| Formula | Symmetry | System | Method | ΔE vs. the undeformed cell [meV atom⁻¹] | Uniaxial tensile stress (negative in compression) [GPa] |
|---|---|---|---|---|---|
| GaAlAsSb | Pmm2 | -2% uniaxial strain along [100] | PBE | 3.223 | -1.895 |